* intermetallic Ti2FeIr [Fm-3m, #225]: PBEsol+DMFT largest persistent d-electron local moment in the paramagnet 0.904 Bohr magnetons, largest instantaneous d-shell magnetic moment 1.877 Bohr magnetons
* bcc elemental chromium(311), 3.8 Å thick: r²SCAN (remark: doubtful) average nearest-neighbor distance 2.527 Å, slab thickness between the outermost nuclei 3.570 Å, shortest interatomic distance 2.471 Å
* D019 InNi3, tantalum substitutional on indium, on 1 of 6 sublattice sites: r²SCAN DOS within ~0.4 eV of EF 0.919 states/eV per atom, spin polarisation in the vicinity of the Fermi level -20.00 %, largest atomic spin magnetic moment 0.190 Bohr magnetons
* RbBaBr3 [Pmmn], (100) surface, 7.3 Å film: GGA-PBEsol E_vac − E_CBM 1.6 eV
* Th2NSbO [I-4m2]: DFT-LDA (remark: doubtful) electron effective mass 0.38 m_0
* intermetallic Fe2Al(100) [I4/mmm, #139], 7.2 Å thick: r²SCAN total magnetic moment per atom 1.7 μB/atom
* InGaAs2 [R-3m], (11-20) surface, 5.8 Å film: r²SCAN DOS within ~0.2 eV of EF 0.377 states/eV per atom
* intermetallic TiAuAl(110) [F-43m, #216], 8.5 Å thick: r²SCAN+SOC work function Φ 4.1 eV
* strontium palladium gold arsenide SrPdAuAs2, (100) slab, film thickness ~9 Å, plane indexed on the ordered lattice, Ag replacing the outermost Au atoms: HSE DOS within ~0.2 eV of EF 0.312 states/eV per atom
* gallium aluminum nitride Ga6AlN7 [Cm, #8]: HISS computed largest gap near EF 4.172 eV, computed gap between the highest occupied and lowest unoccupied levels 4.172 eV
* Hg2SnSiAs4 [I-4], (100) surface, 9.0 Å film: r²SCAN E_vac − E_CBM 4.3 eV
* In5N2AsSb2(010) [Cm, #8], 8.0 Å thick: GGA-PBEsol surface energy σ 0.4 J/m²